First-principles data

| Compound | System | Theory | Remark | Result |
|---|---|---|---|---|
| otherwise H-covered Si(001)-2×1 | reaction Si2H6(g) → Si2H5* + H* (dissociative adsorption) at the two atoms of one dimer (bare Si and bare Si), 2.36 nm² cell | transition-state theory on r2SCAN+rVV10 | this method missed its lab check on barriers | lg(k/s⁻¹), adsorbed state → TS, at 800 °C 11.7; lg(k/s⁻¹), adsorbed state → TS, at 1000 °C 11.7 |
| hydroxylated α-quartz SiO₂(0001) (9.7 geminal silanols/nm²) | etch step (*O)Si(OH)3 + H2O(g) + H2O(g) → *OH + H2O(g) + Si(OH)4(g) (H2O breaking the last Si-O back bond, with a second H2O as the proton's relay; once the site has reacted with 1 H2O), simulation cell of 1.44 nm² | transition-state theory on HSE06-D3(BJ)//r2SCAN+rVV10 with a CCSD(T) cluster correction | r2SCAN+rVV10 missed its lab check on barriers; a higher saddle may lie on the way; the products lie above the transition state | log₁₀[k(25 °C)/s⁻¹] for reaction from the adsorbed complex -28.6; log₁₀[k(250 °C)/s⁻¹] for reaction from the adsorbed complex -11.5; log₁₀[k(600 °C)/s⁻¹] for reaction from the adsorbed complex -2.5 |